Computed values

With r2SCAN+D3(BJ)-ATM, we obtain for sulfur substituting for nitrogen (site 2 of 3) in Hf<sub>2</sub>Ti<sub>4</sub>C<sub>3</sub>N<sub>3</sub> (C2) (1 in 9) a N(E) within ~0.4 eV of E<sub>F</sub> of 0.303 states/eV per atom.